Compound, Space group, Case, Method, Remark, Result
monoclinic ZrO2, P21/c, "C_{O}-Sr_{Zr} pair, charge +1, spin 1/2, on the O site with 3 Zr at a mean 2.09 Å, about C1 symmetry, nucleus: Zr with 7 O at 2.02 to 2.42 Å and 1 C at 2.77 Å, 2.77 Å from the atom with the most spin", r2SCAN on HSE06 geometries, this charge is never the stable one, ⁹¹Zr quadrupole coupling constant CQ -37.3 MHz; net spin within the atom's Voronoi cell 0.034 electrons
HfZrO4, Pc, "La on Hf's site next to a vacancy of O, polar orthorhombic phase, Hf and Zr in alternate (001) planes, charge 0, spin 1/2, on the O site with 2 Hf and 1 Zr at a mean 2.11 Å, about C1 symmetry, nucleus: Zr with 7 O at 2.04 to 2.27 Å, 3.53 Å from the atom with the most spin", r2SCAN on HSE06 geometries, -, ⁹¹Zr quadrupole coupling constant CQ 21.3 MHz; net spin within the atom's Voronoi cell 0.008 electrons
bixbyite In2O3, Ia-3, "Zr on In's site next to a vacancy of In, charge -1, spin 1/2, on the In site with 6 O at a mean 2.18 Å and the In site with 6 O at a mean 2.19 Å, about C1 symmetry, nucleus: Zr with 6 O at 1.97 to 2.26 Å, part of the defect, 5.37 Å from the atom with the most spin", DD-PBE0 on HSE06 geometries, "this charge is never the stable one; the sign means little, as η is near 1", ⁹¹Zr quadrupole coupling constant CQ 37.5 MHz
monoclinic HfO2, P21/c, "C on O's site next to Zr on Hf's site, charge +1, spin 1/2, on the O site with 3 Hf at a mean 2.08 Å, about C1 symmetry, nucleus: Zr with 6 O at 2.08 to 2.22 Å and 1 C at 2.14 Å, part of the defect, 2.14 Å from the atom with the most spin", DD-PBE0 on HSE06 geometries, -, ⁹¹Zr quadrupole coupling constant CQ 55.4 MHz; net spin within the atom's Voronoi cell 0.027 electrons
C-type Y2O3, -, "Ca_{Y}-Zr_{Y} pair, charge -1, spin 1/2, on the Y site with 6 O at a mean 2.28 Å and the Y site with 6 O at a mean 2.28 Å, about C1 symmetry, nucleus: Zr with 6 O at 2.14 to 2.29 Å, part of the defect and with the most spin", DD-PBE0 on HSE06 geometries, not checked against measurements, ⁹¹Zr quadrupole coupling constant CQ -24.7 MHz
zircon (ZrSiO4), -, "F_{O}-P_{Si} pair, charge +1, spin 1/2, about Cs symmetry, nucleus: Zr with 7 O at 2.11 to 2.27 Å and 1 F at 2.23 Å, 3.53 Å from the atom with the most spin", PBEsol on HSE06 geometries, this charge is never the stable one, ⁹¹Zr quadrupole coupling constant CQ -25.6 MHz; net spin within the atom's Voronoi cell 0.018 electrons